Calculated properties

H-terminated Si(100)-(2×1), one H per dimer atom, etch step (*Si)2(*SiH)Si(OH) + H2O2(g) → (*Si)2Si(OH)2 + *SiH(OH) (H2O2 breaking the Si-Si dimer bond), surface unit cell of 1.18 nm²
functional: RPBE//r2SCAN+rVV10
remark: not checked against measurements
adsorption energy before reaction (negative if bound): -0.06 eV
reaction energy (from the separated reactants to the product): -4.44 eV

hydroxylated α-cristobalite SiO2(101) with 4.9 single silanols per nm², etch step (*O)3SiH + H2O(g) → (*O)2SiH(OH) + *OH (H2O breaking the Si-O back bond), surface unit cell of 1.63 nm²
functional: ωB97M-V//r2SCAN+rVV10
remark: not checked against measurements
adsorption energy before reaction (negative if bound): -0.62 eV
reaction energy (from the separated reactants to the product): 0.42 eV
reaction energy (from the separated reactants to the product, at the best site found): -0.14 eV